BaPtMnGa (Cm) | r2SCAN | computed band gap 0.00 eV
La2Te5 (P2_1/m), Se dopant on a Te site (site 5 of 5), 1 in 20 | r2SCAN+D3(BJ) | substitution energy 0.14 eV
(311) L12 FePd3 surface (Pm-3m), 6.9 Å film | HSE03 (remark: doubtful: it includes the strain energy of another functional's geometry) | surface energy 1.64 J/m2
VPd3 (Pm-3m), Mg dopant on a Pd site, 1 in 24 | HISS | density of states within about 0.4 eV of the Fermi level 0.429 states/eV per atom | spin polarisation near the Fermi level 10.77 % | largest spin moment on one atom 2.578 μB
Ca3PBrCl2 (P4/mmm) | LC-ωPBE | computed band gap 7.47 eV
BaNiGe (Cmce) | MACE-MPA-0 (machine-learned potential) | formation energy -0.52 eV/atom
(11-20) In3AlN3P surface (P3m1), 5.3 Å film | vdW-DF2 | ionization energy 5.20 eV
Rh2Pd3 (R-3m) | PET-OMat-S (machine-learned potential) | elastic constant C44 53.85 GPa | Poisson's ratio (Hill average) 0.334 | longitudinal speed of sound in a polycrystal 4.829 km/s | transverse speed of sound in a polycrystal 2.409 km/s | elastic Debye temperature 328.0 K
LiSrCrF6 (P312), neutral H interstitial defect, 27-atom cell, from the pure elements | r2SCAN | formation energy 2.28 eV
(100) CaAg2GaS4 surface (I-42m), 10.2 Å film | HSE06 | work function 6.62 eV
(10-10) Nb2Mn3Al surface (P6_3/mmc), 4.2 Å film | r2SCAN (remark: doubtful) | work function 4.01 eV
Hf4Ti3CN6 (R3m), Sn dopant on a Ti site (site 1 of 3), 16.7% Sn | LDA | density of states within about 0.4 eV of the Fermi level 0.299 states/eV per atom
Y8SiBi3Te4 (R-3m), neutral Te vacancy (site 1 of 2), 32-atom cell | LDA | density of states within about 0.4 eV of the Fermi level 0.464 states/eV per atom
Rh3CuGa4 (I4/mmm) | r2SCAN | bulk modulus 175 GPa
BaSrNCl (R3m), neutral Sr vacancy, 28-atom cell | HSE06 | mean outward shift of the defect site's first shell of neighbours 0.326 Å | largest shift of a host atom 0.327 Å
(100) SrYSe2F surface (P4/nmm), 6.1 Å film | HISS | computed band gap 0.47 eV
Mg3Y2Au4, (10-10)-oriented slab, about 8 Å thick (on the ordered crystal's own axes), with Cu for the outermost Au | PBEsol | density of states within about 0.2 eV of the Fermi level 0.533 states/eV per atom
Ni3Si2Ge2 (Cm) | r2SCAN | density 6.614 g/cm³ | mean distance to the nearest neighbour 2.348 Å | mean distance from Si to its 6 nearest neighbours 2.422 Å | mean distance from Ge to its 6 nearest neighbours 2.434 Å
Hf2Ni4ZnIn, (10-10)-oriented slab, about 7 Å thick, with Pd for the outermost Ni | PBEsol | mean distance to the nearest neighbour 2.512 Å | height between the outermost atoms 7.760 Å | distance from a replaced site to the nearest atom of the rest of the film 2.529 Å
(010) La2NiSb surface (Pnma), 4.5 Å film | HSE06 (remark: doubtful: it includes the strain energy of another functional's geometry) | surface energy 1.04 J/m2
Ba4Hf2ZrTiS12 (I4mm) | PBEsol | computed band gap 0.21 eV
chalcopyrite CuGaSe2 (I-42d), Mo substituting for Cu, 1 in 8 | HSE06 | computed widest gap near the Fermi level 0.520 eV | computed gap between filled and empty levels 0.000 eV; vs experiment: undoped CuGaSe2 (chalcopyrite, I-42d): band gap = 1.63 eV (298 K)
(11-20) Cu2SnP2 surface (P-3m1), 3.8 Å film | HSE06 | computed band gap 0.00 eV
(11-20) BaMg2Au surface (R3m), 9.6 Å film | r2SCAN | work function 2.88 eV